{"compound": "beta-SiC", "system": "K_C, Δμ_i = 0 for all elements, relative to the elemental phases", "method": "rev-vdW-DF2 with HSE06 band edges", "remark": "not converged with the cell's size; an unsure finite-size correction; not checked against measurements", "formation energy with Fermi level in mid gap [eV]": 9.53, "most stable charge with Fermi level in mid gap [e]": 3}
{"compound": "the reaction CO2* → CO* + O* on Mo(110) precovered with 5.3 C per nm²", "system": "1.12 nm² cell", "method": "rev-vdW-DF2", "remark": "this method missed its lab check on clean surfaces' barriers; the layer has a lower arrangement that the search missed; the surface itself rearranges", "energy of the transition state less that on the clean surface, both relative to the gas [eV]": -0.35}
{"compound": "AlOF in amorphous form", "system": "reaction AlH3* → Al vacancy + AlH3(g) at a top Al atom (originally bonded to 4 F and 2 O), 1.39 nm² cell of a rebuilt version of the surface", "method": "RPBE//r2SCAN+rVV10", "remark": "not checked against measurements; a state may be metastable; one site of one small amorphous model", "desorption energy of the etch product [eV]": 1.47}
{"compound": "amorphous phase of InGaZnO4 (270 K/ps quench)", "system": "O atom (bonded to 3 Ga and 1 Zn; to 3 Ga without the defect; 3.06 Å from the defect) at an O vacancy holding two H (charge +2; as one H on metal and a hydroxyl; the missing O was bonded to 3 Zn; nearest metals Zn at 1.8 Å, Zn at 2.2 Å, Zn at 2.5 Å, Zn at 3.2 Å and In at 3.7 Å)", "method": "HSE06 on r2SCAN geometries", "remark": "such values missed their lab check; a learned potential made the glass", "quadrupole coupling C_Q of ¹⁷O [MHz]": 3.03}
{"compound": "TiCl4 adsorbed on Si-terminated C49-TiSi2(021) (axes a < c < b)", "method": "RPBE//rev-vdW-DF2", "remark": "the same calculation in rev-vdW-DF2 missed its lab check", "adsorption energy (negative if bound) [eV]": 0.24, "formation energy (against Ti(s), HCl(g) and H2(g)) [eV]": -4.43}
{"compound": "clean Ir(111) surface", "system": "N atom (bonded to 2 C, and to Ir of the surface) of intact adsorbed pyridine, surface coverage 0.98 nm⁻²", "method": "RPBE ΔSCF on r2SCAN+rVV10 geometries", "remark": "its lab check passed, but had no case like this", "core-level N 1s binding energy (from the Fermi level, calibrated to one measured line) [eV]": 397.77}
{"compound": "Co(CH2CHCH2)(CO)2 adsorbate on the CoSi(100) slab with mixed Co–Si termination and a pre-existing adlayer of 3.8 CO units per nm²", "system": "surface cell area 1.56 nm²", "method": "optB88-vdW//rev-vdW-DF2", "remark": "the same calculation in rev-vdW-DF2 missed its lab check on clean surfaces; an adsorbed state may be short-lived; the clean surface's cell may differ in width", "change in adsorption energy from the clean surface (positive if weaker) [eV]": -0.09}
{"compound": "wz-AlN:Sr,Hf with 4.17% Sr and 4.17% Hf as percentages of all cation sites", "system": "unstressed single-domain crystal, disorder represented by a single Al44Sr2Hf2N48 quasirandom cell", "method": "DFT-LDA", "remark": "not checked against measurements", "piezoelectric constant e33 [C/m²]": 1.84, "piezoelectric constant e31 [C/m²]": -0.64, "piezoelectric constant e15 [C/m²]": -0.40, "piezoelectric constant e31,f of a clamped film [C/m²]": -1.33}
{"compound": "gaseous ZrF3", "system": "name: zirconium trifluoride", "method": "B2GP-PLYP-D3(BJ)//ωB97X-D3(BJ)", "remark": "not checked against measurements", "adiabatic ionization energy [eV]": 7.94, "vertical electron affinity [eV]": 0.98, "adiabatic electron affinity [eV]": 1.02, "anion vertical detachment energy [eV]": 1.07}
{"compound": "F-doped amorphous In-Zn-O (one F_O, In:Zn = 1:5)", "system": "fourfold oxygen site, Zn–O bonds of 1.96, 1.99, 2.01 and 2.09 Å before substitution, ε_F at the CBM, ½F2 and ½O2 as references", "method": "HSE06 (relaxed in HSE06)", "remark": "a learned potential made the glass; not checked against measurements; one site in one model", "formation energy (charge +1) [eV]": -1.06}
{"compound": "Si(100)-(2×1):H with one H per dimer atom", "system": "etch step (*Si)2(*SiH)SiH + HCl(g) → (*Si)2SiHCl + *SiH2 (HCl breaking the Si-Si dimer bond; doped with P; P in place of a subsurface Si, two bonds from the site), 1.18 nm² surface cell", "method": "r2SCAN+rVV10", "remark": "not checked against measurements; a state is metallic, and so sensitive to the k-mesh", "adsorption energy before reaction (negative if bound) [eV]": -0.15}
{"compound": "hexafluoroacetylacetone (enol) adsorbed on TiN(111), with a full layer of NH in the places of the next N", "system": "coverage 1.08 × 10¹⁴ cm⁻², molecular state", "method": "r2SCAN+rVV10", "remark": "an idealized termination; a bond of the surface opens", "deformation energy of the surface [eV]": 3.09, "deformation energy of the adsorbate [eV]": 1.35, "interaction energy of the deformed adsorbate and surface [eV]": -5.48, "nonlocal dispersion term of the adsorption energy [eV]": -0.44}
{"compound": "hexagonal Os", "space_group": "P63/mmc", "system": "freestanding NW (wire axis ∥ [0001], D = 1.5 nm), 54 atoms per period", "method": "PBEsol on rescaled r2SCAN geometries", "remark": "this method missed its lab check on elements' work functions", "work function [eV]": 5.08}
{"compound": "N on O's site in amorphous In-Ga-Zn oxide (In:Ga:Zn = 1:1:2)", "system": "at an O site originally bonded to Ga at 1.80 Å, Ga at 1.88 Å, Zn at 1.96 Å", "method": "HSE06 (relaxed in HSE06)", "remark": "a learned potential made the glass; not checked against measurements, and a related check on crystals missed; one site in one model", "reaction energy of filling the O vacancy (negative if favourable) (from ½N2, charge 0 when empty and -1 when filled, Fermi level at the conduction band minimum) [eV]": -0.44, "reaction energy of filling the O vacancy (negative if favourable) (from ½N2, charge +2 when empty and -1 when filled, Fermi level at the conduction band minimum) [eV]": -0.60}
{"compound": "amorphous In-Ga-Zn oxide (In:Ga:Zn = 1:3:6)", "system": "O atom (neighbours Zn at 1.86 Å (which has 3 O), Zn at 1.88 Å (3 O), Zn at 1.97 Å (4 O); 2.98 Å from the defect) at an O vacancy (charge +1; the missing O was bonded to 4 Zn; nearest metals Zn at 1.9 Å, Zn at 2.0 Å, Zn at 2.3 Å, Zn at 2.5 Å and Zn at 2.6 Å)", "method": "r2SCAN meta-GGA", "remark": "a learned potential made the glass; it may ionize in a larger cell; this form is never the stable one in HSE06", "net s spin on the atom (in its PAW sphere) [electrons]": 0.006, "net p spin on the atom (in its PAW sphere) [electrons]": 0.031}
{"compound": "Me-amd adsorbed on Si-terminated IrSi(011) (axes b < a < c)", "system": "Me-amd: N,N'-dimethylacetamidinate", "method": "optB88-vdW//rev-vdW-DF2", "remark": "the same calculation in rev-vdW-DF2 missed its lab check", "formation energy (against CH4(g), NH3(g) and H2(g)) [eV]": 2.33}
{"compound": "β-Si3N4(0001) (6.0 NH2/nm², 6.0 NH/nm²)", "system": "surface N atom (bonded to H and Si, and to Hf of the adsorbate; accepting an H bond from N; 0.1 Å above the adsorbate-free surface's top heavy atom) beside the adsorbed product of the step N-H* + HfCp(NMe2)3 → N-Hf(NMe2)3* + CpH, surface coverage 0.67 nm⁻²", "method": "r2SCAN ΔSCF on r2SCAN+rVV10 geometries", "remark": "its lab check passed, but had no case like this; the product may have lower forms", "core-level N 1s binding energy (from the vacuum level of the adsorbate-free surface, calibrated to one measured line) [eV]": 400.25, "core-level N 1s binding-energy shift (relative to the substrate's own line) [eV]": -0.17, "initial-state part of the N 1s shift (relative to the substrate's own line) [eV]": -0.24, "final-state (screening) part of the N 1s shift (relative to the substrate's own line) [eV]": 0.07}
{"compound": "a-InGaZnO (In:Ga:Zn = 3:1:1)", "system": "O atom (bonded to 1 In, 1 Ga and 2 Zn; 3.08 Å from the defect) at an O vacancy (charge +2; the missing O was bonded to 3 In and 1 Ga; nearest metals Ga at 2.1 Å, In at 2.5 Å, In at 2.5 Å, In at 2.7 Å and In at 3.3 Å)", "method": "LAK on r2SCAN geometries", "remark": "such values missed their lab check; a learned potential made the glass; the sign means little, as η is near 1", "quadrupole coupling C_Q of ¹⁷O [MHz]": -2.05}
{"compound": "Si dangling bond (backed by three Si) near the interface of HfO2/SiO2 on Si(001) (model 2)", "system": "0.6 Å inside the Si from interface 4, where its bottom (001) surface meets SiO2", "method": "HSE06 hybrid DFT", "remark": "one site in one model; this method missed its lab check", "isotropic Si-29 hyperfine coupling of the atom with the most spin (charge state 0) [MHz]": -281.6}
{"compound": "monoclinic (P21/c) Hf0.5Zr0.5O2 with B on 12.5% of the cation sites and compensating vacancies on 3.12% of the O sites", "system": "stress-free, one quasi-random Hf14Zr14B4O62 cell", "method": "DFT-LDA", "remark": "not checked against measurements", "shortest edge of the pseudocubic cell [Å]": 5.081, "middle edge of the pseudocubic cell [Å]": 5.109, "longest edge of the pseudocubic cell [Å]": 5.233}
{"compound": "slab model of the monoclinic Hf0.5Zr0.5O2 (-111) surface (P21/c, free-standing, 8 cation layers)", "system": "Hf and Zr on alternating planes, each surface covered with 4 H2O per 44 Å² cell", "method": "r2SCAN+rVV10", "remark": "not checked against measurements; some molecules are loosely bound and turn easily; sensitive to the arrangement of H", "change from the bulk in the spacing between cation layers 1 and 2 (counted from the face with the higher vacuum level) [%]": -0.2, "change from the bulk in the spacing between cation layers 2 and 3 (counted from the face with the higher vacuum level) [%]": 0.1, "change from the bulk in the spacing between cation layers 3 and 4 (counted from the face with the higher vacuum level) [%]": 0.1, "change from the bulk in the spacing between cation layers 4 and 5 (counted from the face with the higher vacuum level) [%]": 0.0, "change from the bulk in the spacing between cation layers 5 and 6 (counted from the face with the higher vacuum level) [%]": 0.1, "change from the bulk in the spacing between cation layers 6 and 7 (counted from the face with the higher vacuum level) [%]": 0.1}
{"compound": "AlHMe2 adsorbed on α-cristobalite SiO2(101) with 2.4 OSiMe3 and 2.4 OH per nm²", "system": "coverage 0.61 × 10¹⁴ cm⁻², molecular state", "method": "r2SCAN+rVV10", "remark": "distant slab atoms move, so it may depend on the cell's size; one of several forms of this termination", "shortest bond from adsorbate Al to surface O [Å]": 1.99, "largest change in Al-C bond length on adsorption [Å]": 0.033, "largest change in Al-H bond length on adsorption [Å]": 0.019}
{"compound": "SnF4(001)", "system": "ligand transfer F* + Al(CH3)3 → CH3* + AlF(CH3)2, which hands CH3 to a top Sn atom (originally bonded to 6 F), 1.65 nm² cell", "method": "HSE06-D3(BJ)//r2SCAN+rVV10", "remark": "r2SCAN+rVV10 missed its lab check on barriers; a higher saddle may lie on the way; a lower path may exist", "transition-state energy (relative to the separated reactants) [eV]": -0.24, "reverse barrier (from the adsorbed products) [eV]": 2.75, "overall barrier (largest rise from any state to a later one, desorption included) [eV]": 0.91}
{"compound": "O vacancy–NH complex near the amorphous SiO2/amorphous InGaZnO4 interface (model 2)", "system": "0.5 Å into the a-InGaZnO4 from interface 1", "method": "HISS", "remark": "one site in one model; includes a wider rearrangement of the stack; a lower structure may be missing; the passivant doesn't stay bonded at the defect; not checked against measurements", "binding energy (positive if bound) relative to a free NH radical (charge +2 before and after) [eV]": 1.11}
{"compound": "a free-standing (001) film of 6 cation layers cut from polar orthorhombic (Pca21) HfO2", "system": "polar axis c, with 1 × (O replaced by N on the positive face and O replaced by F on the negative face) per 26 Å² cell", "method": "r2SCAN+rVV10", "remark": "not checked against measurements", "spacing between cation layers 1 and 2 (counted from the polarization's positive face) [Å]": 2.228, "spacing between cation layers 2 and 3 (counted from the polarization's positive face) [Å]": 2.543, "spacing between cation layers 3 and 4 (counted from the polarization's positive face) [Å]": 2.494, "spacing between cation layers 4 and 5 (counted from the polarization's positive face) [Å]": 2.530, "spacing between cation layers 5 and 6 (counted from the polarization's positive face) [Å]": 2.492}
{"compound": "amorphous In-Ga-Zn oxide (In:Ga:Zn = 4:1:1)", "system": "In atom (bonded to 6 O at 2.12 to 2.39 Å), defect-free, quenched sample 4", "method": "LAK on r2SCAN geometries", "remark": "such values missed their lab check, which had only other elements; a learned potential made the glass", "quadrupole coupling C_Q of ¹¹⁵In [MHz]": 220}
{"compound": "amorphous Si4O5N2", "system": "one triplet O2 molecule, at one cell's bottleneck, in a ring of 6 Si, 1 N and 5 O atoms, centred 2.01 Å from the nearest atom of the undisturbed glass, closest contact O to O 2.48 Å", "method": "r2SCAN+rVV10", "remark": "not checked against measurements; a learned potential made the glass; the search can miss sites where the gas takes an electron or reacts", "barrier to permeation (highest point of the easiest path through the glass, relative to the free gas) [eV]": 1.21, "barrier to diffusion (highest point of the easiest path through the glass, relative to the lowest site) [eV]": 1.52, "zero-point correction to the barrier to permeation [eV]": 0.06}
{"compound": "the gas-phase silylation Si(CH3)4 + Si2H6 → CH3Si(CH3)2SiH3 + SiH3CH3", "method": "r2SCAN-D4//ωB97X-D3(BJ)", "remark": "not checked against measurements", "reaction enthalpy at 298 K [kJ/mol]": 9.0}
{"compound": "wurtzite-phase AlN(0001) layer between two rhodium (001) contacts held at the same potential", "system": "8 cation planes thick, fcc Rh strained to fit the film, abrupt single-domain model, at the interface that the polarization points toward", "method": "r2SCAN+rVV10", "remark": "not checked against measurements", "areal density of contacts from the film's Al to the electrode's Rh [per nm²]": 33.6, "shortest length of contacts from the film's Al to the electrode's Rh [Å]": 2.60, "mean length of contacts from the film's Al to the electrode's Rh [Å]": 2.80}
{"compound": "N2H4/Si0.5Ge0.5(100) adsorption system, clean p(2×2) substrate with buckled dimers", "system": "coverage 0.82 × 10¹⁴ cm⁻², molecular state", "method": "r2SCAN+rVV10", "remark": "one random arrangement of the alloy", "deformation energy of the surface [eV]": 0.21, "deformation energy of the adsorbate [eV]": 0.14, "interaction energy of the deformed adsorbate and surface [eV]": -2.18, "nonlocal dispersion term of the adsorption energy [eV]": -0.18, "zero-point energy change on adsorption [eV]": 0.09, "highest harmonic wavenumber of the adsorbate [cm-1]": 3440}
{"compound": "oxygen interstitial (O_i) in a-In-Ga-Zn-O with In:Ga:Zn = 4:2:3", "system": "at a site where it rests at charge 0 as a peroxide ion, with O bonded to Ga at 1.96 Å, Zn at 2.07 Å, and O bonded to Zn at 2.19 Å, In at 2.29 Å, In at 2.37 Å, Fermi level at the conduction band minimum, against ½O2", "method": "DD-PBE0", "remark": "a learned potential made the glass; not checked against measurements, and a related check on crystals missed; a single hole may be bound too weakly; one site in one model", "formation energy (charge -1) [eV]": 0.69}
{"compound": "Si-O scission by HF with HCl (aqueous, SiO2 modeled as the cluster Si(OH)3-OSiH3)", "system": "explicit solvation by 3 extra waters, 1 molar etchant in preassociated form, associative channel", "method": "B3LYP-D4/C-PCM", "remark": "this method missed its lab check", "Gibbs energy rise at 25 °C (between the two points that set ωB97M-V's barrier) [kJ/mol]": 62.4}